DFT results

Ag₂MnF₆ (C2/m), O substituting for F (site 2 of 2), x_O = 8.33% / PBEsol+U / computed widest band gap in the vicinity of the Fermi level: 0.643 eV / computed electronic gap between occupied and empty levels: 0.119 eV
Ta₂RuNiSi₂ (R3m) / DFT-PBEsol / computed widest band gap in the vicinity of the Fermi level: 0.681 eV / computed electronic gap between occupied and empty levels: 0.681 eV
SiC2N4 (Pn-3m) / hybrid DFT (HSE06) / computed widest band gap in the vicinity of the Fermi level: 5.568 eV / computed electronic gap between occupied and empty levels: 5.568 eV
In₃Ga₂AlSb₆ (P2) / hybrid DFT (HSE06) / computed widest band gap in the vicinity of the Fermi level: 0.588 eV / computed electronic gap between occupied and empty levels: 0.588 eV
Ba₂CdSe₂F₂ (P4̄m2) / DD-r²SCANH / computed widest band gap in the vicinity of the Fermi level: 3.691 eV / computed electronic gap between occupied and empty levels: 3.691 eV
SrSc₂O₄ (Cmcm) / hybrid DFT (HSE06) / computed widest band gap in the vicinity of the Fermi level: 4.490 eV / computed electronic gap between occupied and empty levels: 4.490 eV
PdFeCl₄ (I4̄), neutral antisite Fe on the Pd sublattice, periodic cell with 24 atoms / B3PW91 (remark: doubtful) / computed widest band gap in the vicinity of the Fermi level: 1.726 eV
Ga₈As₇Sb (Pm) / DD-r²SCANH / computed widest band gap in the vicinity of the Fermi level: 0.949 eV / computed electronic gap between occupied and empty levels: 0.949 eV
Cs₂VBr₆ (Fm3̄m) / hybrid DFT (HSE06) (remark: doubtful) / computed widest band gap in the vicinity of the Fermi level: 1.604 eV / computed electronic gap between occupied and empty levels: 1.604 eV
K2LiBO3 (C2), neutral O vacancy (site 2 of 3), 28-atom cell / DSH / computed widest band gap in the vicinity of the Fermi level: 4.945 eV / computed electronic gap between occupied and empty levels: 4.945 eV
Ta₂O₅ (Pmmn), Y substituting for Ta, x_Y = 12.5% / DFT-PBEsol (remark: doubtful: the moment doesn't fit the electron count, so bands are partly filled on this k-mesh) / computed widest band gap in the vicinity of the Fermi level: 1.931 eV / computed electronic gap between occupied and empty levels: 0.000 eV; vs measured: undoped Ta2O5 (phase not stated): band gap = 4.0 eV
Cu₂NiSnO₄ (P2/m), neutral O self-interstitial, periodic cell with 32 atoms / hybrid DFT (HSE06) / computed widest band gap in the vicinity of the Fermi level: 0.747 eV / computed electronic gap between occupied and empty levels: 0.747 eV / total magnetization of the cell: 10 μB / largest on-site spin moment: 1.734 μB
CuTi₂O₅ (C2/c), neutral vacant O site (2-fold site), periodic cell with 32 atoms / DFT (r2SCAN) / computed widest band gap in the vicinity of the Fermi level: 0.273 eV / computed electronic gap between occupied and empty levels: 0.273 eV
GeS₂ (Fdd2) / PBEsol+D3(BJ) / computed widest band gap in the vicinity of the Fermi level: 2.309 eV / computed electronic gap between occupied and empty levels: 2.309 eV; vs measured: GeS2 (phase not stated): band gap = 3.4 eV
Na3Ca3AlP4 (P63mc), neutral P-on-Al antisite, 44-atom cell / hybrid DFT (HSE06) / computed widest band gap in the vicinity of the Fermi level: 0.621 eV / computed electronic gap between occupied and empty levels: 0.435 eV
La₃YO₆ (R3̄), Ti substituting for Y (site 1 of 2), 1 out of 4 / DFT-PBEsol / computed widest band gap in the vicinity of the Fermi level: 3.613 eV / computed electronic gap between occupied and empty levels: 0.000 eV
RbSbS2 (P-1) / hybrid DFT (HSE06) / computed widest band gap in the vicinity of the Fermi level: 2.763 eV / computed electronic gap between occupied and empty levels: 2.763 eV
Ba2InTaO6 (Fm-3m), Ca substituting for Ba, 12.5% Ca / r²SCANh / computed widest band gap in the vicinity of the Fermi level: 5.585 eV / computed electronic gap between occupied and empty levels: 5.585 eV
MgCd7S8 (P3m1), Hg substituting for Cd (site 2 of 3), 1 in 14 / hybrid DFT (HSE06) / computed widest band gap in the vicinity of the Fermi level: 2.284 eV / computed electronic gap between occupied and empty levels: 2.284 eV
RbH4VO2F4 (C2/c) / hybrid DFT (HSE06) (remark: doubtful) / computed widest band gap in the vicinity of the Fermi level: 3.735 eV
MgZnSiO₄ (Cm), Ga substituting for Si (site 1 of 2), 1 out of 4 / AM05 / computed widest band gap in the vicinity of the Fermi level: 2.176 eV / computed electronic gap between occupied and empty levels: 0.000 eV
Ga₃Al₃PSb₅ (Pmm2) / hybrid DFT (HSE06) / computed widest band gap in the vicinity of the Fermi level: 1.067 eV / computed electronic gap between occupied and empty levels: 1.067 eV
Mg₃Cd₃S₅Te (Cm), As substituting for S (site 3 of 5), 1 out of 15 / hybrid DFT (HSE06) / computed widest band gap in the vicinity of the Fermi level: 1.707 eV / computed electronic gap between occupied and empty levels: 0.000 eV
CaLa₂Se₄ (I4̄2d) / OFR2 / computed widest band gap in the vicinity of the Fermi level: 2.014 eV / computed electronic gap between occupied and empty levels: 2.014 eV